Q: What does optB88-vdW give for the (100) surface of HfTi2Al2 (P4/mbm) (slab thickness = 3.7 Å)?
A: The work function is 4.27 eV.

Task: estimate the HSE06 hybrid DFT result for a Na_Pt center in Pt2B (P63/mmc) (substituted fraction x = 1/16).
Answer: density of states within about 0.4 eV of the Fermi level 0.347 states/eV per atom

Task: estimate the vdW-DF result for the (010) surface of AuAgBiSe3 (P21/m) (slab thickness = 6.1 Å).
Answer: work function 4.74 eV

Q: What does vdW-DF3-opt2 give for the (100) surface of NbPd4 (I4/m) (slab thickness = 9.4 Å)?
A: The density of states within about 0.2 eV of the Fermi level is 0.681 states/eV per atom.

Q: What does DFT (PBEsol) give for a V_Ni⁰ center (site 3 of 3) in Ni3Zn (I4/mmm) (Ni-rich case, periodic cell with 32 atoms)?
A: The formation energy is 1.48 eV.

Task: estimate the DFT (PBEsol) result for the (100) surface of YCo2Ge2 (I4/mmm) (slab thickness = 3.9 Å).
Answer: surface energy 1.83 J/m²

Q: What does LAK give for MgAu5Al2 (Cmmm)?
A: The computed band gap is 0.00 eV.

Q: What does DFT (PBEsol) give for a V_Zr⁰ center (site 2 of 2) in Zr4InC2Se (P-6m2) (relative to the pure elements, supercell of 32 atoms)?
A: The formation energy is 5.62 eV.

Q: What does DFT (PBEsol) give for a N_i⁰ center in MgSc2Zn (P4mm) (relative to the pure elements, supercell of 32 atoms)?
A: The formation energy is -3.55 eV.

Q: What does DFT-LDA give for a P_N center in Ti3ZnN (Cmcm) (substituted fraction x = 1/6) (remark: doubtful: it includes the strain energy of another functional's geometry)?
A: The substitution energy is 3.75 eV.

Task: estimate the BEEF-vdW result for the (110) surface of Ti3RuPd4 (P4/mmm) (slab thickness = 6.7 Å).
Answer: work function 4.63 eV

Q: What does HSE06 hybrid DFT give for the (11-20) surface of PdAu3Sn6 (P3m1) (slab thickness = 9.0 Å)?
A: The computed band gap is 0.00 eV.

Task: estimate the AM05 result for Sr2MgCd3Sb2Bi2 (Cm).
Answer: density of states within about 0.4 eV of the Fermi level 0.050 states/eV per atom

Task: estimate the HSE06 hybrid DFT result for Y4CS3 (I4/mmm).
Answer: computed band gap 0.00 eV

Q: What does DFT (PBEsol) give for Mg substituting for Ti (next to 1 Ti, 12 V and 3 Zr) in ZrTi3V8 (P3m1) (1 in 9)?
A: The substitution energy is 0.83 eV.

Task: estimate the r2SCAN meta-GGA result for the (001) surface of GdLuO3 (Pnma) (11.2 Å film) (remark: doubtful: it includes the strain energy of another functional's geometry).
Answer: surface energy 1.42 J/m²

Task: estimate the SevenNet-0 (machine-learned potential) result for Mg2Pd3Sn3 (P63/mcm).
Answer: shear modulus (Hill average) 19.24 GPa, Young's modulus (Hill average) 53.70 GPa, elastic constant C11 124.1 GPa, elastic constant C12 83.80 GPa, elastic constant C13 59.27 GPa and elastic constant C33 122.2 GPa

Task: estimate the rVV10 result for a sheet of Ti2CF2 (P-3m1) (2 layers).
Answer: cleavage energy 0.43 J/m²

Q: What does vdW-DF-cx give for neutral antisite vanadium on the Ti sublattice in TiV2N (P4/nmm) (32-atom simulation cell)?
A: The density of states within about 0.4 eV of the Fermi level is 0.832 states/eV per atom.

Q: What does r2SCAN meta-GGA give for a V_S⁰ center (site 1 of 2) in Hf4S2Se5Te (P3m1) (relative to the pure elements, supercell of 48 atoms) (remark: doubtful: it includes the strain energy of another functional's geometry)?
A: The formation energy is 4.69 eV.

Q: What does r2SCAN meta-GGA give for a Si_Al center in Heusler NbRu2Al (substituted fraction x = 1/8)?
A: The lattice constant a is 6.142 Å, the mean distance from the doped site to its 8 nearest neighbours is 2.636 Å and the change in volume per atom is -0.600 %.

Q: What does HSE06 hybrid DFT give for a V_Al⁰ center (site 1 of 5) in InAl7PAs7 (Cm) (relative to the pure elements, supercell of 32 atoms) (remark: doubtful: it includes the strain energy of another functional's geometry)?
A: The formation energy is 4.74 eV.

Task: estimate the r2SCAN meta-GGA result for the (11-20) surface of In2Ga2P3As (P3m1) (slab thickness = 4.0 Å).
Answer: ionization potential 5.82 eV

Q: What does r²SCAN+rVV10 give for a V_W⁰ center (site 2 of 2) in NbW2SnS8 (P3m1) (relative to the pure elements, supercell of 36 atoms)?
A: The formation energy is 5.18 eV.